Calculated properties

wurtzite GaN co-doped with Zn (37.5% of cation sites) and Mo (12.5% of cation sites), stress-free, one quasi-random Ga24Zn18Mo6N48 cell by r²SCAN+rVV10 (remark: not checked against measurements) -> cell parameter a 3.233 Å, c-axis lattice constant 5.231 Å
monoclinic Ga₂O₃, Va_O–N_O, on the O site with 4 Ga neighbours at a mean 2.01 Å and the O site with 3 Ga neighbours at a mean 1.87 Å, net spin 1 μB at charge +2 and 0 μB at charge +1, in a metastable form at charge +1 by HISS (remark: this method missed its lab check) -> trap level E_t − E_v (+2/+1) 2.99 eV, trap depth E_c − E_t (+2/+1) 2.40 eV
short-circuited TiN(111)/Hf₀.₅Zr₀.₅O₂(001)/TiN(111) capacitor with a polar Pca2_1 film and Ti-terminated electrodes, 8 cation planes thick, ordered alloy, rock-salt TiN strained to fit the film, abrupt single-domain model, polarization counted from cubic fluorite, polarized from bottom to top, with one added H atom between cation planes 4 and 5 from the bottom, one per 79 Å², neutral cell by r²SCAN+rVV10 (remark: not checked against measurements; the film became distorted at an interface) -> shortest relaxed H–O distance from the added H 0.97 Å, shortest relaxed H–Hf distance from the added H 2.40 Å
GaN in the flat-layer P6_3/mmc-type hexagonal structure (planarity imposed), with Zn on 16.7% and Zr on 16.7% of cation sites, clamped to the wurtzite phase's (0001) plane at +2% biaxial strain, one quasi-random Ga32Zn8Zr8N48 cell by r²SCAN (remark: the same calculation in HSE06 missed its lab check) -> theoretical energy gap (counting any defect levels) 1.7 eV
β-ZrF4(100), ligand transfer F* + SiCl3(CH3) → Cl* + SiFCl2(CH3), which hands Cl to a top Zr atom (originally bonded to 6 F), 1.54 nm² cell by HSE06-D3(BJ)//r²SCAN+rVV10 (remark: not checked against measurements) -> pre-reaction adsorption energy, negative for a bound state -0.69 eV, energy of reaction between the separated reactants and the separated products -0.24 eV, reaction energy with products still adsorbed, relative to the separated reactants -0.74 eV, E_des of the gaseous product 0.50 eV
(101̄0)-cut slab of B4 (wurtzite, P63mc) AlN with 6 cationic layers and vacuum on both sides, 3×2 cell, bare, doped with 1 Y for Al per 92 Å² cell, dopants in the outermost cation layer by PBEsol on r²SCAN+rVV10 geometries (remark: not checked against measurements) -> solution energy (taking up rock-salt YN and giving off wurtzite AlN) -0.155 eV per Y, dopant-induced shift in the vacuum-level step ΔE_vac (dopant side minus far side) -0.83 eV
gaseous Ga(acac)2, name: bis(acetylacetonato)gallium by G0W0@ωB97X-D3(BJ)//ωB97X-D3(BJ) (remark: not checked against measurements) -> binding energy of occupied level 43 counted down from the HOMO, degenerate levels counted once 25.9 eV, binding energy of occupied level 44 counted down from the HOMO, degenerate levels counted once 26.1 eV, binding energy of occupied level 45 counted down from the HOMO, degenerate levels counted once 26.2 eV, binding energy of occupied level 46 counted down from the HOMO, degenerate levels counted once 30.1 eV, binding energy of occupied level 47 counted down from the HOMO, degenerate levels counted once 30.4 eV, binding energy of occupied level 48 counted down from the HOMO, degenerate levels counted once 32.8 eV
bare Cu(100), O atom (bonded to C, and to Cu of the surface) of intact adsorbed HCOOH, coverage 0.99 per nm² by PBEsol ΔSCF on r²SCAN+rVV10 geometries (remark: not checked against measurements) -> ΔBE(O 1s) vs. O bonded to C in HCOOH(g) (adsorbate-free surface work function Φ added) -1.92 eV